Calculated properties

At the HSE06 level, a (0 0 1) slab of VBa2S4 (space group I4/mmm) (15.6 Å thick layer) (remark: doubtful: the cells may be in different spin or electronic states, so their differences needn't come from the stated change) shows a density of electronic states g(E) within roughly 0.2 eV on either side of the Fermi level of 0.089 states/eV per atom, a degree of spin polarisation around E_F of 68.85 % and a largest local spin magnetic moment μ_spin of 1.098 Bohr magnetons.
According to PET-MAD-S 1.6 (machine-learned potential), PdTi2N (space group P6_3/mmc) has a formation energy per atom of -1.30 eV atom⁻¹.
At the r2SCAN level, a neutral In-on-Sn antisite (5-fold site) in Ba2In4GeSn3 (space group P-4m2) (30-atom cell) shows a density of electronic states g(E) within roughly 0.4 eV on either side of the Fermi level of 0.316 states/eV per atom.
According to LDA, IrLuBa2O6 (space group Fm-3m) has a density of electronic states g(E) within roughly 0.4 eV on either side of the Fermi level of 0.503 states/eV per atom, a degree of spin polarisation around E_F of -13.02 % and a largest local spin magnetic moment μ_spin of 0.876 Bohr magnetons.
At the LDA level, an Ag-on-Si substitution (Ag_{Si}) in SiO2 (space group Im-3m) (site fraction 1/8) shows a total magnetic moment per cell of 1 Bohr magnetons and a largest local spin magnetic moment μ_spin of 0.311 Bohr magnetons.
According to r2SCAN, a (1 0 1) slab of NbSc2Si2 (space group P4/mbm) (13.0 Å thick layer) has an average nearest-neighbor distance of 2.602 Å, a separation of the film's two opposite outermost atomic planes of 12.28 Å and a minimum nearest-neighbour distance of 2.403 Å.
According to WC, LiB6C (space group Amm2) (remark: doubtful: it includes the strain energy of another functional's geometry) has a formation energy per atom of -0.26 eV atom⁻¹.
At the r2SCAN level, a La-on-Ba substitution (La_{Ba}) in Rh3BaGe2 (space group P6/mmm) (site fraction 1/6) shows a unit cell dimension a of 5.835 Å, a lattice constant c of 3.693 Å, a ⟨d_NN⟩ (dopant site, 20-fold coordination) of 3.422 Å and a volume change per atom of -0.777 %.
At the MACE-MPA-0+D3(BJ) (machine-learned potential) level, VCu3Se2S2 (space group Cmm2) shows a formation energy per atom of -0.51 eV atom⁻¹.
According to TM, a (1 1 0) slab of SnZnRhIr (space group F-43m) (8.8 Å thick layer) has a density of electronic states g(E) within roughly 0.2 eV on either side of the Fermi level of 0.567 states/eV per atom.
According to r2SCAN, a neutral F interstitial (F_{i}) in FeRaTeO6 (space group P312) (27-atom supercell, elemental reference states) has a defect formation enthalpy ΔH_f of -1.48 eV.
At the r2SCAN+rVV10 level, a (1 1 0) slab of CuTi3 (space group P4/mmm) (6.1 Å thick layer) shows a work function φ of 4.05 eV.
According to r2SCAN, the (100) surface of YVO3 (space group Pnma) (5.6 Å film) has a net magnetization of 0.40 μB/atom.
At the HSE06 level, the neutral In vacancy (V_{In}) in In3La10Sb3 (space group P-62m) (32-atom simulation cell) shows a density of electronic states g(E) within roughly 0.4 eV on either side of the Fermi level of 0.829 states/eV per atom.
At the HSE06 level, a (1 1 0) slab of Al4Cr (space group I4/m) (9.1 Å thick layer) shows a density of electronic states g(E) within roughly 0.2 eV on either side of the Fermi level of 0.458 states/eV per atom, a degree of spin polarisation around E_F of 10.27 % and a largest local spin magnetic moment μ_spin of 3.275 Bohr magnetons.
At the PBEsol level, a (1 0 0) slab of InNi2Pu2 (space group P4/mbm) (7.1 Å thick layer) (remark: not the ground state) shows a work function φ of 3.04 eV.